Calculated properties

r2SCAN+SOC run on GaIn2Te2Se [No. 164], +1.5% (11-20) biaxial strain finished: elastic strain energy = 2.559 meV per atom, average in-plane stress (tensile positive) = 1.100 GPa